When CH3CHCH on the (10-15) surface of ruthenium is calculated with rev-vdW-DF2, the shortest adsorbate-to-substrate C–Ru bond distance is 2.09 Å, the shortest adsorbate-to-substrate H–Ru bond distance is 1.81 Å, the maximum C-H bond length within the adsorbate is 1.22 Å and the longest C-C bond length in the adsorbate is 1.53 Å.